Computed values

Formula & Symmetry & System & Theory & Remark & IP [eV] & experiment \\
\hline
(11-20) AuInTe2 surface & R3m, #160 & 6.8 Å film & PBEsol & - & 4.8 & - \\
(110) 3C-carborundum surface & - & 15.4 Å film, hydrogen-capped & r²SCAN & - & 5.2 & - \\
(11-20) CuPt-type GaAs0.5Sb0.5 surface & - & 8.5 Å film & r²SCAN & - & 5.0 & - \\
(100) α-cristobalite silicon(IV) oxide surface & P41212, #92 & 12.7 Å film & HSE06 & - & 8.4 & SiO2 (amorphous): ionisation energy = 9.4 eV \\
(11-20) ordered Mg0.5Cd0.5Se surface & P3m1, #156 & 10.7 Å film & LDA & - & 6.2 & - \\
C & Fd-3m & (111) surface, 18.6 Å film, hydrogen-capped & RPBE+D3 & - & 3.3 & - \\
α-cristobalite GeO2 & P41212 & (001) surface, 7.3 Å film & revPBE & - & 7.7 & - \\
(110) 3C-gallium monophosphide surface & - & 9.7 Å film & PBE & - & 5.3 & ionisation energy = 5.98 eV (single crystal, (110) face, 1x1 surface) \\
PbGeS3 & P21/c & sheet, 2 layers & HSE06@PBE & - & 6.4 & - \\
lithium indium ditelluride (LiInTe2) & P3m1, #156 & (11-20) surface, 9.2 Å film & PBE & - & 5.5 & - \\
(100) ordered Cd0.8Zn0.2S0.4Se0.6 surface & Imm2, #44 & 6.2 Å film & PBEsol & - & 5.8 & - \\
InGaSe2 & R3m & sheet, 4 layers & LDA & doubtful & 5.2 & - \\
(100) GaAl2As3 surface & I-4m2, #119 & 10.0 Å film & LDA & - & 5.2 & - \\
(100) BiSbSe3 surface & Pnma, #62 & 5.8 Å film & WC & - & 5.4 & - \\
(010) orthorhombic silver indium disulfide surface & - & 16.3 Å film & SCAN & - & 6.0 & - \\
(110) zinc-blende indium monoantimonide surface & F-43m, #216 & 6.9 Å film & LDA & - & 4.7 & ionisation energy = 4.84 eV (single crystal, (110) face, 1x1 surface) \\
(010) ordered Sn0.5Ge0.5O2 surface & Cmmm, #65 & 13.3 Å film & PBE & - & 7.4 & - \\
gallium monoselenide (GaSe) & - & 2D form & SCAN & - & 6.1 & - \\
(11-20) GaAlNP surface & R3m, #160 & 10.3 Å film & LDA & - & 4.6 & - \\
(11-20) β-tellurium(VI) oxide surface & - & 5.1 Å film & PBE+D4 & - & 8.7 & - \\
boron nitride (BN) & Fmm2, #42 & 2D form, 4 layers & rev-vdW-DF2 & - & 5.9 & - \\
6H-ZnS & P63mc & (10-10) surface, 4.4 Å film & LDA & - & 5.1 & ZnS (phase not stated): ionisation energy = 7.5 eV (photothreshold) \\
MgCdZn4O6 & Cm & (010) surface, 15.1 Å film & vdW-DF-cx & - & 6.4 & - \\
(110) ordered Si1.5Ge0.5C surface & C2221, #20 & 13.6 Å film & HSE03 & - & 5.0 & - \\
(100) beta-gallia surface & C2/m, #12 & 11.9 Å film & HSE06@PBE & - & 8.4 & - \\
lanthanum silver oxysulfide (LaAgOS) & P4/nmm, #129 & (100) surface, 12.3 Å film & PBEsol & - & 3.9 & - \\
(010) ordered In0.5Ga0.25Al0.25N surface & Cm, #8 & 6.7 Å film & PBE & - & 5.5 & - \\
(11-20) La2YLuO6 surface & P3m1, #156 & 7.6 Å film & PBE & - & 4.2 & - \\
Sb2SeTe2 & R-3m & sheet, 2 layers & PBE+D3(BJ) & - & 5.1 & - \\
W2MoS3Se3 & - & 2D form & LDA & doubtful & 5.6 & - \\
tetragonal plumbous oxide & - & 2D form, 2 layers & r²SCAN+rVV10 & - & 4.5 & - \\
(100) ordered Ga0.5Al0.5N surface & Pmn21, #31 & 4.8 Å film & LDA & - & 5.7 & - \\